Calculated properties

| Formula | Symmetry | Case | Method | Remark | Result | experiment |
|---|---|---|---|---|---|---|
| TlInCl4Br2 | P1 | - | DFT (r2SCAN) | doubtful | hole effective mass mh* harmonically averaged over directions 2.702 m₀ | - |
| HfNb3PdIn | P1 | - | DFT-PBEsol | - | bulk modulus B0 155 GPa | - |
| WRuSi2 | P-6m2 | - | PET-OMAD-S (machine-learned potential) | - | softest optical mode frequency at q = 0 (negative if unstable) 167.3 cm-1 | - |
| LaY2NC2 | P-3m1 | biaxial ε∥ = +2%, (0001) plane | DFT (r2SCAN) | - | cell volume per atom 18 A^3/atom | - |
| Sr2Bi2O2S3 | C2/m | - | RS-DDH | - | calculated minimum vertical band gap 2.298 eV | - |
| YHfN2 | R-3m | - | MS-PBEl | - | density of states N(E) averaged over approximately EF ± 0.2 eV 0.215 states/eV per atom; average band velocity magnitude at EF 9.087 10⁵ m/s | - |
| pyrite-type NiP2 | - | - | hybrid DFT (HSE06) | - | calculated band gap Eg 0.0 eV | NiP2 (C2/c): optical gap = 0.73 eV (300 K, direct) |
| MgZrNi4 | F-43m | - | PET-OMat-S (machine-learned potential) | - | GH 76.13 GPa; polycrystalline Young's modulus (Hill) 195.4 GPa; elastic stiffness constant C11 228.2 GPa; elastic stiffness constant C12 111.6 GPa; elastic stiffness constant C44 91.00 GPa; Poisson's ratio (Voigt–Reuss–Hill average) 0.283 | - |
| Rb2HgSiSe4 | I-42m | lattice fixed to that of K2HgSiSe4 | DFT (r2SCAN) | - | softest optical mode frequency at q = 0 (negative if unstable) 34.94 cm-1 | - |
| K6Hg3O | C2/m | P = 3 GPa | DFT (r2SCAN) | without LO-TO splitting | highest-frequency Γ mode without LO–TO splitting 315 cm-1 | - |
| Zr3V3C2N4 | P3m1 | - | DFT-PBEsol | - | cell volume per atom 10 A^3/atom | - |
| CdHg4Zn3Te8 | P3m1 | - | hybrid DFT (HSE06) | - | calculated minimum vertical band gap 0.605 eV | - |